DFT results

hybrid DFT (HSE06) gives CaAu5Zn (space group I-4m2) (remark: doubtful) a D(E) averaged from about 0.2 eV below to about 0.2 eV above EF of 0.320 states/eV per atom.
OFR2 gives Ti3Ru3GeSi2 (space group P-62m) a D(E) averaged from about 0.2 eV below to about 0.2 eV above EF of 0.553 states/eV per atom.
hybrid DFT (HSE06) gives HfZr2B6 (space group P6/mmm) a D(E) averaged from about 0.2 eV below to about 0.2 eV above EF of 0.086 states/eV per atom, a modulus of rigidity (Hill average) of 258.8 GPa, a polycrystalline Young's modulus (Hill) of 580.2 GPa, a c11 of 620.1 GPa, a c12 of 56.89 GPa and a c13 of 118.8 GPa.
r2SCAN+rVV10 predicts that Mg2Rh4ZnSi (space group P4/mmm) has a D(E) averaged from about 0.2 eV below to about 0.2 eV above EF of 0.285 states/eV per atom.
WC gives CaCo2Ge2 (space group I4/mmm) (cell parameters taken from BaCo2Ge2) a D(E) averaged from about 0.2 eV below to about 0.2 eV above EF of 0.410 states/eV per atom.
MS1 gives Zr2W2C3 (space group Imm2) a D(E) averaged from about 0.2 eV below to about 0.2 eV above EF of 0.433 states/eV per atom.
LAK gives TiSe (space group P-6m2) a D(E) averaged from about 0.2 eV below to about 0.2 eV above EF of 0.190 states/eV per atom and a Fermi velocity averaged over the Fermi surface of 2.341 10⁵ m/s.
LDA+U gives BaRhGa (space group P4/nmm) (on the lattice of SrRhGa) a D(E) averaged from about 0.2 eV below to about 0.2 eV above EF of 0.486 states/eV per atom.
LAK gives Zr3Nb3Ir2 (space group Pmm2) a D(E) averaged from about 0.2 eV below to about 0.2 eV above EF of 0.803 states/eV per atom.
LAK gives MgHfPtZn (space group F-43m) (under 10 GPa) a D(E) averaged from about 0.2 eV below to about 0.2 eV above EF of 0.375 states/eV per atom and a Fermi velocity averaged over the Fermi surface of 4.424 10⁵ m/s.
TM predicts that WPtS3Se (space group Cm) has a D(E) averaged from about 0.2 eV below to about 0.2 eV above EF of 0.526 states/eV per atom.
LDA (VWN) predicts that WMoSn (space group I4/mmm) (at 4.5 GPa) has a D(E) averaged from about 0.2 eV below to about 0.2 eV above EF of 0.344 states/eV per atom.
r2SCAN+SOC predicts that Zr2BTe (space group P63/mmc) has a D(E) averaged from about 0.2 eV below to about 0.2 eV above EF of 0.481 states/eV per atom.
rSCAN predicts that ordered Sn0.25Si0.75 (space group R3m) (cell parameters taken from GeSi3) has a D(E) averaged from about 0.2 eV below to about 0.2 eV above EF of 0.040 states/eV per atom.
HSE06+D3(BJ) predicts that LaBr2 (space group R3m) ((0001)-plane biaxial strain: +1.2%) (remark: doubtful: the average over energy may be far from the value at the Fermi level itself, and can even change the other way) has a D(E) averaged from about 0.2 eV below to about 0.2 eV above EF of 1.240 states/eV per atom.
TM gives MgLaZn2Ge2 (space group P-3m1) a D(E) averaged from about 0.2 eV below to about 0.2 eV above EF of 0.323 states/eV per atom.
SCAN gives Ti (space group P6/mmm) (+1.5% uniaxial strain along [0001]) a D(E) averaged from about 0.2 eV below to about 0.2 eV above EF of 0.869 states/eV per atom, a Fermi velocity averaged over the Fermi surface of 2.371 10⁵ m/s, an E(ε) − E(0) of 2.397 meV atom⁻¹ and a tension-positive uniaxial stress of 3.638 GPa.
BLYP predicts that Ru7Pt (space group Fmm2) has a D(E) averaged from about 0.2 eV below to about 0.2 eV above EF of 0.904 states/eV per atom.
rev-vdW-DF2 gives V4Nb (space group R-3m) (under 12 GPa) a D(E) averaged from about 0.2 eV below to about 0.2 eV above EF of 1.615 states/eV per atom.
MS-B86bl gives Rh (space group I4/mmm) a D(E) averaged from about 0.2 eV below to about 0.2 eV above EF of 1.357 states/eV per atom and a Fermi velocity averaged over the Fermi surface of 5.710 10⁵ m/s.
SCAN+rVV10 gives HfIrCu (space group Cmcm) ((010)-plane biaxial strain: -2.25%) a D(E) averaged from about 0.2 eV below to about 0.2 eV above EF of 0.510 states/eV per atom.
WC gives CuSn2Sb (space group R-3m) a D(E) averaged from about 0.2 eV below to about 0.2 eV above EF of 0.480 states/eV per atom and a Fermi velocity averaged over the Fermi surface of 9.373 10⁵ m/s.
hybrid DFT (HSE06) predicts that SrCuO2 (space group Cmcm) (at 7.5 GPa) has a D(E) averaged from about 0.2 eV below to about 0.2 eV above EF of 0.126 states/eV per atom.
DFT (LDA) gives Ag5Cu3 (space group P4/mmm) (uniaxially strained by -1.5% along [110]) a D(E) averaged from about 0.2 eV below to about 0.2 eV above EF of 0.271 states/eV per atom.
DFT (LDA) gives cubic LaH2 (+3% biaxial strain in (110), no Poisson relaxation) a D(E) averaged from about 0.2 eV below to about 0.2 eV above EF of 0.333 states/eV per atom, a Fermi velocity averaged over the Fermi surface of 4.897 10⁵ m/s, an E(ε) − E(0) of 11.65 meV atom⁻¹ and a mean in-plane stress σ∥ (positive = tensile) of 4.517 GPa.
r2SCAN+rVV10 gives Sn2SSeTe2 (space group P3m1) (-2% biaxial strain in the (0001) plane) a D(E) averaged from about 0.2 eV below to about 0.2 eV above EF of 0.261 states/eV per atom, an E(ε) − E(0) of 7.452 meV atom⁻¹ and a mean in-plane stress σ∥ (positive = tensile) of -2.044 GPa.
HISS predicts that CaCu3Si (space group I4mm) has a D(E) averaged from about 0.2 eV below to about 0.2 eV above EF of 0.260 states/eV per atom.
DFT (LDA) gives HgSnSe (space group Cmme) a D(E) averaged from about 0.2 eV below to about 0.2 eV above EF of 0.123 states/eV per atom.
DFT (LDA) gives φ-AgIn2 (space group I4/mcm) (under 1 GPa) a D(E) averaged from about 0.2 eV below to about 0.2 eV above EF of 0.399 states/eV per atom.
TM gives SrMg4 (space group I4/m) a D(E) averaged from about 0.2 eV below to about 0.2 eV above EF of 0.483 states/eV per atom.
AM05 gives Hf2CoCu (space group Fm-3m) a D(E) averaged from about 0.2 eV below to about 0.2 eV above EF of 0.826 states/eV per atom and a Fermi velocity averaged over the Fermi surface of 3.291 10⁵ m/s.
DFT (PBEsol) gives TiNbCN (space group P4/mmm) (cell parameters taken from ZrNbCN) a D(E) averaged from about 0.2 eV below to about 0.2 eV above EF of 0.437 states/eV per atom and a Fermi velocity averaged over the Fermi surface of 6.493 10⁵ m/s.